crystal; system; theory; remark; hafnium partial atomic charge (IAO scheme, ground state) [e]
a-HfO2/1L-WS2 heterostructure; "Hf atom (bonded to 6 O at 2.06 to 2.36 Å; 2.1 Å from the defect's centre; 5.4 Å into the amorphous HfO2 from the interface) at an O vacancy (charge 0; 6.2 Å into the amorphous HfO2 from the interface) in a stack"; HSE06 on HSE06+D3(BJ) geometries; one small model of the interface; 1.27